Computed values

r²SCAN predicts that NiSmGe2 (space group No. 63) has an interband ε2 at 0.5 eV of 47, an interband ε2 at 0.75 eV of 28, an interband ε2 at 1 eV of 20, an interband ε2 at 1.25 eV of 20, an interband ε2 at 1.5 eV of 19 and an interband ε2 at 2 eV of 16.

r²SCAN gives AuCuRhY (space group No. 47) a DOS at EF of 0.11 per eV per atom.